anti-CdI2-type Ti2O (space group P-3m1), +1.5% biaxial strain in the (0001) plane; PBE; density of states within about 0.2 eV of the Fermi energy 0.366 states/eV per atom
Al5Ni2 (space group P6_3/mmc); EAM (force field) (remark: doubtful: it relaxed to a cell whose proportions differ from the given one's by over 8%); lowest q = 0 optical phonon frequency ν_opt (minus sign if imaginary) 25.84 cm⁻¹
zinc-blende SiGe (space group F-43m); r2SCAN; G_Hill 62.83 GPa; isotropic Young's modulus in the Voigt–Reuss–Hill (VRH) scheme 151.2 GPa; elastic constant C11 148.0 GPa; elastic constant C12 53.23 GPa; elastic constant C44 75.88 GPa
As5In6N (space group P31m), +1.2% biaxial strain in the (0001) plane; HSE06; theoretical bandgap 0.00 eV